Simulation summary

Q: What does rev-vdW-DF2 give for SnO in Pmn21 (-1% biaxial strain in the (100) plane)?
A: The m$_{e}$* is 0.33 mₑ.

Q: What does r2SCAN give for monoclinic Co$_{2}$Ni$_{2}$PdPt$_{5}$ in No. 10?
A: The bulk modulus K is 223 GPa.

Q: What does r2SCAN50 give for rhombohedral Bi$_{2}$O$_{6}$SnZr in No. 146 (strained +4.5% in shear between [0001] and [1$\bar{1}$00])?
A: The theoretical bandgap is 5.06 eV.

Q: What does PBEsol give for MgCdPd4Ga2 in P4/mmm?
A: The theoretical bandgap is 0.00 eV.

Task: estimate the MS0 result for trigonal Re$_{3}$Se$_{2}$Te$_{4}$ in No. 156.
Answer: DOS near E$_{F}$ (about ±0.2 eV) 0.886 states/eV per atom

Task: estimate the vdW-DF-cx result for TiAu3 in Pmmn.
Answer: reflectance R at λ = 589 nm 45.93 %, n at 589 nm 3.337, extinction coefficient k at 589 nm 2.424, n at 193 nm 1.138 and extinction coefficient k at 193 nm 1.994

Q: What does r2SCAN give for monoclinic Cs$_{2}$I$_{6}$RbTl$_{3}$ in No. 12?
A: The m$_{e}$* is 0.46 mₑ.

Q: What does r2SCAN give for Pd3AuSn6 in R-3m?
A: The cell volume per atom is 22.2 Å³/atom.

Q: What does HSE06 give for monoclinic Cs$_{4}$IrS$_{4}$ in No. 12 (-1.5% strain applied along the [100] axis) (remark: not the ground state)?
A: The a is 11.10 angstrom, the length of lattice vector b is 8.061 angstrom, the c-axis length is 7.499 angstrom, the mass density is 4.300 g/cm3, the mean NN distance is 2.820 angstrom and the shortest Cs nearest-neighbour distance is 3.447 angstrom.

Task: estimate the r2SCAN result for Ir5Au in P4/mmm.
Answer: bulk modulus K 312 GPa

Task: estimate the GFN1-xTB (tight binding) result for orthorhombic NbSe$_{8}$W$_{3}$ in No. 44.
Answer: theoretical bandgap 0.00 eV

Q: What does HSE12s give for AgGaSe2O8 in C2/m?
A: The theoretical min. direct gap is 3.843 eV.

Task: estimate the rSCAN result for cubic O$_{6}$PtSr$_{2}$Ti in No. 225.
Answer: theoretical bandgap 1.43 eV

Q: What does PBEsol give for orthorhombic GePu in No. 62 (+1.5% isotropic strain within the (100) plane)?
A: The cell volume per atom is 22.4 Å³/atom.

Task: estimate the r2SCAN+D3(BJ)-ATM result for triclinic C$_{10}$H$_{6}$Cl$_{2}$CuI$_{4}$N$_{2}$ in No. 2.
Answer: total magnetic moment per atom 0.04 μB per atom

Task: estimate the rSCAN result for LiTlTiF6 in P312 (-1.5% biaxial strain in the (0001) plane).
Answer: theoretical bandgap 4.08 eV